DFT (PBEsol) gives In substituting for Al (site 1 of 3) in Ni4AuAl3 (space group P4/mmm) (1 in 12) a substitution energy of 1.69 eV.
r²SCAN+SOC gives a Hf dopant on a Sc site (HfSc) in scandium zirconium nitride Sc2ZrN2 (space group R-3m) (1 in 14) a substitution energy of 0.41 eV.
DFT (PBEsol) predicts that a Pb dopant on a Pt site (PbPt) in fluorite-type In2Pt (1 in 8) has a substitution energy of 1.96 eV.
r²SCAN+rVV10 gives Ir substituting for Pt (4-fold site) in Y2Pt3CuGe4 (space group C222) (1 in 9) a substitution energy of 0.59 eV.
SevenNet-l3i5+D3(BJ) (machine-learned potential) predicts that a Pd dopant on a Si site (PdSi) in orthorhombic SiSe2 (1 in 16) has a substitution energy of 2.03 eV.
r²SCAN+SOC gives Br substituting for Te (site 2 of 2) in La4AsTe3 (space group Cmmm) (1 in 12) (remark: doubtful: it includes the strain energy of another functional's geometry) a substitution energy of 0.45 eV.
MS1 predicts that Au substituting for Ga in α-AgGaO2 (space group R-3m) (1 in 7) (remark: doubtful: it includes the strain energy of another functional's geometry) has a substitution energy of 6.11 eV.
r²SCAN+SOC gives a Hg dopant on a Zn site (HgZn) (site 4 of 4) in Zn4Cd2SSe5 (space group Cm) (1 in 12) a substitution energy of 1.24 eV.
DFT (PBEsol) predicts that a Bi dopant on an As site (BiAs) in cubic BAs (1 in 27) has a substitution energy of 2.45 eV.
DFT (PBEsol) gives a Mn dopant on a Cu site (MnCu) (site 2 of 2) in Ca-Mg-Cu compound CaMg6Cu6 (space group C2/m) (1 in 12) a substitution energy of 0.93 eV.
DFT (PBEsol) predicts that a Sb dopant on a Si site (SbSi) in Ba3Ga3Si2NbO14 (space group P321) (1 in 4) has a substitution energy of 6.82 eV.
SevenNet-l3i5 (machine-learned potential) gives a La dopant on a Ca site (LaCa) in strontium calcium tantalum oxide Sr2CaTaO6 (space group P2_1/c) (1 in 4) a substitution energy of -3.11 eV.